## hydroxylated (-111) surface of monoclinic HfO₂ with 2.3 terminal and 2.3 bridging OH groups per nm², N atom (in C12H30N4W; bonded to 2 C and W, and to Hf of the surface; N-C 1.47 Å, N-W 2.14 Å, N-surface Hf 2.43 Å) of reacted W(NtBu)2(NMe2)2 (turned into C12H31N4OW (with OH from the slab, on Hf and O)), coverage 0.57 per nm²
r2SCAN on r2SCAN+rVV10 geometries results
remark: other products may be lower
ground-state partial charge on N from Bader analysis: -1.24 e
Bader charge on N in the core-hole state, including the charge of the hole: -1.19 e
change in adsorbate Bader electron population from the ground state to the core-hole state (overestimates electron transfer): 0.21